Simulation summary

[r2SCAN meta-GGA] monoclinic ordered MnCoGe0.25Si0.75 (space group Pm), (10-1) facet: surface energy = 1.72 J/m2
[r2SCAN meta-GGA] orthorhombic Sc4TiO8 (space group Amm2), (010) facet: surface energy = 0.96 J/m2
[r²SCAN+rVV10] hexagonal ZrPt3 (space group P63/mmc), (0001) facet: surface energy = 2.14 J/m2
[r2SCAN meta-GGA] monoclinic Sn3WO6 (space group P21/m), (011) facet: surface energy = 0.29 J/m2
[DFT (PBEsol)] Ti5Pt3 (space group P63/mcm), (0001) surface: surface energy = 2.07 J/m2
[r2SCAN meta-GGA] monoclinic Pb4Sn2TaSbO13 (space group C2), (110) facet: surface energy = 1.12 J/m2
[r2SCAN meta-GGA] half-Heusler HfCoSb, (210) facet, spin polarisation off: surface energy = 2.14 J/m2
[r2SCAN meta-GGA] monoclinic TlBi (space group P21/m), (001) facet: surface energy = 0.19 J/m2
[r2SCAN meta-GGA] monoclinic Ca3Ti4N7 (space group C2/m), (20-3) facet: surface energy = 1.24 J/m2
[r2SCAN meta-GGA] orthorhombic HgZn2S3 (space group Fdd2), (010) facet: surface energy = 0.39 J/m2
[r²SCAN+rVV10] rhombohedral LiBeSb (space group R3m), (0001) facet: surface energy = 0.66 J/m2
[r2SCAN meta-GGA] rhombohedral Na4LiAgAl2F12 (space group R3), (01-12) facet (remark: perhaps lowered by a distortion): surface energy = 0.54 J/m2
[r²SCAN+rVV10] rhombohedral TlHg3Cd3SnSb3Se12 (space group R3), (02-21) facet: surface energy = 0.45 J/m2
[r2SCAN meta-GGA] tetragonal Hf2TaPt6 (space group P4/mmm), (101) facet: surface energy = 2.39 J/m2
[r²SCAN+rVV10] monoclinic Bi2Sn3Te6 (space group C2/m), (20-1) facet: surface energy = 0.35 J/m2
[r²SCAN+rVV10] tetragonal MgBeTe2 (space group I-42d), (102) facet: surface energy = 0.48 J/m2
[r2SCAN meta-GGA] orthorhombic Ra2GeO4 (space group Pnma), (100) facet: surface energy = 0.70 J/m2
[r2SCAN meta-GGA] monoclinic Tl2Cd2O3 (space group P21/c), (100) facet (remark: perhaps lowered by a distortion): surface energy = 0.25 J/m2
[DFT (PBEsol)] antifluorite Ir2P, (111) facet: surface energy = 2.20 J/m2
[r2SCAN meta-GGA] tetragonal LiCuTe (space group I-4c2), (100) facet: surface energy = 0.41 J/m2
[r2SCAN meta-GGA] orthorhombic NaFeS2 (space group Pna21), (011) facet (remark: perhaps lowered by a distortion): surface energy = 0.61 J/m2
[r2SCAN meta-GGA] cubic LiAu7 (space group Fm-3m), (111) facet: surface energy = 0.85 J/m2
[r2SCAN meta-GGA] cubic K3BaMg8Ga3F24 (space group Pm-3m), (100) facet (remark: may be polar): surface energy = 0.66 J/m2
[r2SCAN meta-GGA] orthorhombic ZnBeS2 (space group Pna21), (320) facet: surface energy = 0.55 J/m2